Computed values

- In2Ga2P2SbAs [P2, no. 3]: r²SCAN a-axis length 5.877 Å, unit-cell edge length b 5.932 Å, c 5.890 Å, volumetric mass density 5.077 g/cm3, mean distance to the closest neighbouring atom 2.492 Å, conventional unit cell angle β 90.26 degrees
- Cu3Rh2Pt [P3m1]: HSE06 near-Fermi-level density of states (DOS, window half-width ≈ 0.2 eV) 0.701 states/eV per atom
- Na3TeF [Pm-3m, no. 221]: TASK calculated bandgap energy 5.21 eV
- HfNbN2 [P-6m2, no. 187], 1:1 superlattice: r2SCAN+SOC calculated bandgap energy 0.00 eV